| crystal | case | method | remark | migration barrier into a neighboring Cu vacancy [eV] |
|---|---|---|---|---|
| aluminum in place of an copper atom in amorphous Cu50Zr50 | arithmetic mean over sites | PBEsol on r2SCAN geometries | not checked against measurements; a learned potential made the glass; some hops end in hardly any well; only 1 site gave a value; sites were chosen for an easy hop of the host's atom | 0.19 |